Simulation summary

polar orthorhombic Hf$_{0.5}$Zr$_{0.5}$O$_2$(111) thin film (space group Pca2_1) with rhodium (111) top and bottom electrodes shorted together, 6 cation planes thick, ordered alloy, fcc Rh strained to fit the film, abrupt single-domain model, polarization counted from cubic fluorite, with 1 O removed for each outermost cation at its top interface, polarized away from the top interface, planes counted from the interface that the polarization points away from / r2SCAN+rVV10 (remark: not checked against measurements) / out-of-plane polar cation-anion offset in cation plane 2 0.19 Å / out-of-plane polar cation-anion offset in cation plane 3 0.19 Å / out-of-plane polar cation-anion offset in cation plane 4 0.20 Å / out-of-plane polar cation-anion offset in cation plane 5 0.19 Å / out-of-plane polar cation-anion offset in cation plane 6 0.25 Å